Calculated properties

## Co impurity in the coherent twin boundary (Σ3 [1$\bar{1}$0](111) symmetric tilt) of FCC Rh, substitutional (Rh replaced), solute loading 3.2 atoms per nm²
DFT-PBEsol results
magnetic moment of the Co solute: 1.78 μB

## Co on the Si sublattice at the (101) twin in C54 TiSi$_2$, solute loading 1.24 atoms nm⁻², a the shortest axis, c the longest
DFT-r2SCAN results
remark: the functionals differ on the solute's moment
magnetic moment of the Co solute: 1.56 μB